{"formula": "Li2In3Sn3", "sg": "I-4m2", "case": "(001) surface", "xc": "r²SCAN", "E_vac − E_F [eV]": 4.61}
{"formula": "cadmium silicon diphosphide chalcopyrite", "case": "carriers: holes", "xc": "PBEsol, with HSE06's band energies", "μ_p along the axis of maximum hole mobility, from full matrix elements [cm²/(V s)]": 440, "basal-plane hole mobility (tetragonal, trigonal or hexagonal crystal) [cm²/(V s)]": 250, "μ_p ∥ c (uniaxial crystal) [cm²/(V s)]": 440, "product of the hole mobility and the 3/2 power of the relative DOS effective mass [cm²/(V s)]": 88, "momentum relaxation time τ_m for holes [fs]": 82, "absolute value of the Seebeck coefficient S at p = 10¹⁸ cm⁻³ (p-type, same model) [uV/K]": 350}
{"formula": "tetragonal Zn₂NdGe₂", "sg": "I4/mmm", "xc": "r²SCAN", "E_f [eV per atom]": -0.46}
{"formula": "monoclinic NbTlI₃Br₂Cl", "sg": "Cc", "case": "(101̄) facet", "xc": "r2SCAN+rVV10", "surface energy [J m⁻²]": 0.16}
{"formula": "rhombohedral Nb₃Ti₃Fe₂Ba₇KO₂₄", "sg": "R3m", "xc": "r2SCAN+U", "E_f [eV per atom]": -3.10}
{"formula": "orthorhombic Au₂BaSiTe₄", "sg": "I222", "case": "temperature: 300", "xc": "HSE", "maximum directional lattice thermal conductivity κ_lat at T = 300 K (BTE with HSE06 force constants) [W m-1 K-1]": 0.65, "HSE06-BTE average κ_lat at 300 K with no isotope scattering [W m-1 K-1]": 0.46, "fractional four-phonon scattering rate Γ_4/Γ_tot of heat-carrying phonons at 300 K from the HSE06 Boltzmann transport equation (BTE) [%]": 20.7, "cutoff MFP giving half of the total lattice thermal conductivity at 300 K by the BTE with the HSE06 hybrid functional [nm]": 6.1, "HSE06 lattice thermal conductivity in the a direction at 300 K from the phonon BTE [W m-1 K-1]": 0.65, "HSE06 phonon thermal conductivity in the b direction at 300 K from Boltzmann transport theory [W m-1 K-1]": 0.22}
{"formula": "KAuS", "sg": "Ccc2", "case": "(110) surface", "xc": "r²SCAN", "surface energy [J m⁻²]": 0.31}
{"formula": "orthorhombic AlZnAsSe", "sg": "Pmm2", "xc": "HSE", "calculated band gap [eV]": 1.93}
{"formula": "orthorhombic copper ditelluride", "sg": "Imm2", "case": "(112) facet", "xc": "GGA-PBEsol", "surface energy [J m⁻²]": 0.15}
{"formula": "tetragonal ZnGeSb₂", "sg": "P4̄2c", "xc": "r2SCAN+rVV10", "calculated density [g/cm^3]": 5.64, "cohesion energy [eV per atom]": 2.85, "DOS at the Fermi level [per eV per atom]": 0.046}
{"formula": "Na4F", "sg": "Cmcm", "xc": "r²SCAN", "calculated density [g/cm^3]": 1.27, "energy relative to competing phases [meV per atom]": 57, "cohesion energy [eV per atom]": 2.16, "DOS at the Fermi level [per eV per atom]": 0.29}
{"formula": "CdSb2", "sg": "I4122", "xc": "HSE", "calculated min. direct gap [eV]": 0.74}
{"formula": "rutile-type magnesium dihydride", "case": "temperature: 300", "xc": "r²SCAN", "κ_L along the highest-κ direction at 300 K (r2SCAN, BTE) [W m-1 K-1]": 47.84, "average LTC at 300 K excluding isotope scattering, from r2SCAN Boltzmann transport calculations [W m-1 K-1]": 44.21, "Γ_4ph/Γ_total of heat-carrying phonons at 300 K (r2SCAN, BTE) [%]": 5.1, "κ-weighted median phonon MFP (r2SCAN, BTE, 300 K) [nm]": 39.7, "a-axis lattice thermal conductivity at 300 K (r2SCAN, phonon BTE) [W m-1 K-1]": 32.62, "κ_lat,b (300 K, BTE, r2SCAN) [W m-1 K-1]": 32.62}
{"formula": "rhombohedral silicon ditelluride", "sg": "R3̄m", "xc": "r2SCAN+D4", "modulus of elasticity in shear [GPa]": 9, "modulus of elasticity [GPa]": 25}
{"formula": "orthorhombic GaMg₂", "sg": "Pnma", "xc": "r²SCAN", "magnetization M [Bohr magnetons per atom]": 0.00}
{"formula": "NiPt3O4", "sg": "Cmmm", "xc": "r2SCAN+U", "bulk elastic modulus [GPa]": 186}
{"formula": "cubic Cu₆GeSi", "sg": "Fm3̄m", "xc": "r2SCAN with the coupling to phonons", "Sommerfeld constant γ from r2SCAN [mJ/(mol K²)]": 7.02}
{"formula": "trigonal TiSeS", "sg": "P3̄m1", "xc": "r2SCAN+rVV10", "E_f [eV per atom]": -1.41}
{"formula": "orthorhombic tellurium(IV) oxide", "sg": "P2₁2₁2₁", "xc": "r2SCAN+D4", "magnetization M [Bohr magnetons per atom]": 0.00}
{"formula": "hexagonal Hf₃CaB₈", "sg": "P6/mmm", "case": "(112̄1) facet", "xc": "r²SCAN", "surface energy [J m⁻²]": 2.78}
{"formula": "tetragonal ZnNi₆Fe", "sg": "P4/mmm", "xc": "r²SCAN", "maximum local magnetic moment [μB]": 3.14, "magnetization [T]": 0.88, "magnitude of the spin polarisation of the Fermi-level density of states [%]": 37, "ferromagnetic stabilization energy relative to the lowest competing magnetic order [meV per magnetic atom]": 44}
{"formula": "cubic Ru₂NbTi", "sg": "Fm3̄m", "case": "(111) facet", "xc": "GGA-PBEsol", "E_vac − E_F [eV]": 3.82}
{"formula": "tetragonal digallium pentatelluride", "sg": "I4/m", "case": "temperature: 600, bands: hse06, doping: 19", "xc": "Boltzmann transport at a constant relaxation time (r2SCAN's bands fitted to HSE06's, with spin-orbit coupling)", "CRTA Seebeck coefficient α at n_h = 10¹⁹ cm⁻³ and T = 600 K [uV/K]": 486, "hole conductivity effective mass at 600 K and a carrier concentration of 10¹⁹ cm⁻³ [m_e]": 0.53, "Fermi surface complexity factor at a hole concentration of 10¹⁹ cm⁻³ and 600 K": 8.5, "maximum p-type power factor at 600 K (τ = 10 fs) [μW/(cm K²)]": 58.4, "(S²σ)_max for hole doping along the highest-PF axis (CRTA, τ = 10 fs, T = 600 K) [μW/(cm K²)]": 79.0, "ratio of the maximum p-type power factor along the best axis to the worst-axis power factor at the same carrier concentration and 600 K": 4.6}
{"formula": "orthorhombic PbAc₂Se", "sg": "Cmcm", "xc": "r²SCAN", "r2SCAN superconducting gap anisotropy on the Fermi surface [%]": 67, "clean-limit coherence length (r2SCAN) [nm]": 163, "r2SCAN London penetration depth λ_L in the clean limit [nm]": 99, "electron–phonon coupling constant times mean square phonon energy [meV²]": 53, "logarithmic average phonon frequency ω_log in r2SCAN [meV]": 7.5}
{"formula": "trigonal AlNb₂Ti₃", "sg": "P3̄m1", "xc": "r²SCAN", "remark": "the magnetic order is undecided", "magnetization M [Bohr magnetons per atom]": 0.00}
{"formula": "rucklidgeite (Bi₂PbTe₄)", "xc": "r2SCAN+rVV10", "remark": "without LO-TO splitting", "highest Γ-point phonon frequency [cm-1]": 143}
{"formula": "monoclinic Mn₉Sm₇O₂₈", "sg": "Pm", "xc": "r2SCAN+U", "E_f [eV per atom]": -2.71}
{"formula": "cubic OsMo₆Ge", "sg": "Pm3̄", "case": "(211) facet", "xc": "r²SCAN", "E_vac − E_F [eV]": 4.35}
{"formula": "Zr3TiN4", "sg": "C2/m", "case": "(101) surface", "xc": "r²SCAN", "E_vac − E_F [eV]": 2.25}
{"formula": "SnGeB6", "sg": "Imma", "case": "(010) surface", "xc": "r²SCAN", "remark": "may be polar", "surface energy [J m⁻²]": 1.44}
{"formula": "beta-triberyllium dinitride", "case": "carriers: electrons", "xc": "PBEsol, with HSE06's band energies", "acoustic-phonon resistivity share ρ_ac/ρ for electrons (nearest 5%) [%]": 5, "conduction-band density-of-states mass from the HSE06 band structure [m_e]": 0.74}
{"formula": "monoclinic ordered Sc₀.₁₂₅Al₀.₈₇₅N", "sg": "Cm", "xc": "r²SCAN", "κ_L along the highest-κ direction at 300 K (r2SCAN, BTE) [W m-1 K-1]": 105.44}